DFT results

| formula | space group | functional | volume per atom [Å³/atom] |
|---|---|---|---|
| Hf8Ti24CuC20S16 | No. 164 | r2SCAN meta-GGA | 13.1 |
| Al5Si18C20PN4 | No. 6 | r2SCAN meta-GGA | 10.4 |
| V15OsB16 | Pm | r2SCAN meta-GGA | 9.0 |
| YScRu2 | No. 225 | r2SCAN meta-GGA | 17.8 |